First-principles data

A neutral In-on-Au antisite defect (In_{Au}) in AuCuIn₂Sn₄ in P3m1 (supercell size: 32 atoms) was studied in HISS (remark: doubtful: the cell, or its vacuum, may be too small for this result), where its density of states within about 0.4 eV of the Fermi level equals 0.357 states/eV per atom.
Within HSEsol, a neutral La-on-Rh antisite defect (La_{Rh}) (6-fold site) in Au₂La₃Rh₇ in C2/m (supercell size: 36 atoms) is found to have a density of states within about 0.4 eV of the Fermi level of 0.517 states/eV per atom.